First-principles data

tetragonal K2NaSbO4 (I-4) / r²SCAN (remark: doubtful) / hole mass (harmonic mean over directions) 7.725 m_e
tetragonal V3Cu2 (I4/mmm) / SevenNet-0 (machine-learned potential) / shear modulus (Hill average) 44.38 GPa / Young's modulus (Hill average) 125.0 GPa / elastic constant C11 270.2 GPa / elastic constant C12 212.9 GPa / elastic constant C13 197.1 GPa / elastic constant C33 300.5 GPa
LiAuF4 (I4/mcm) / r²SCAN+D3(BJ) (remark: doubtful) / mean electron mass 1.68 m_e
K2CN2 (C2/m) / HSE06+BSE / binding energy of the lowest direct exciton 1.118 eV / refractive index at 589 nm with excitons 1.827
tetragonal Cd6S3Se2Te (P-4m2) / BEEF-vdW / theoretical smallest direct gap 0.437 eV
tetragonal Ba5In (P4/mmm), -2.4% biaxial strain in the (100) plane / HSE12 / density of states within about 0.2 eV of the Fermi level 1.056 states/eV per atom / energy relative to the unstrained cell 5.643 meV/atom / mean in-plane stress, positive in tension -0.608 GPa
tetragonal Sc2RuAgC (P4/mmm) / PBEsol+DMFT / largest lasting moment of a d shell in the paramagnet 0.063 μB / largest instantaneous moment of a d shell 1.500 μB / mass enhancement of the quasiparticles 1.042
orthorhombic AlInGa2As3Sb (Amm2), +1.5% biaxial strain in the (001) plane / HISS+SOC / theoretical band gap 0.6 eV
rhombohedral BaB2GeO6 (R-3), -0.75% uniaxial strain along [0001] / r²SCAN+D3(BJ) / lowest optical phonon at the zone centre (negative if imaginary) 109.9 cm⁻¹ / mean electronic relative permittivity 3.107 / long-wavelength refractive index (mean over directions) 1.763 / birefringence (extraordinary less ordinary index) -0.096
cubic MgZrRu4 (F-43m), +3% biaxial strain in the (001) plane, other dimensions held / PET-OMAD-S (machine-learned potential) / energy relative to the unstrained cell 29.74 meV/atom / mean in-plane stress, positive in tension 10.56 GPa
orthorhombic ZrSi2C3 (Imm2) / r²SCAN (remark: without LO-TO splitting) / top optical phonon 799 cm-1
NaLi2H3I2ClBr3 (P1) / GGA-PBEsol (remark: doubtful: the cell and its end members may not have kept one structure) / energy of mixing from Li3H3I2ClBr3 and Na3H3I2ClBr3 in the Cm structure 1.408 meV/atom